DFT results

crystal, symmetry, theory, remark, result
(230)-oriented Ag2CdSiS4 surface, No. 7, DFT-r2SCAN, perhaps lowered by a distortion, surface energy γ 0.32 J/m2
AgMn3Cl8, No. 12, r2SCAN+rVV10, -, average volume per atom 22.6 Å3/atom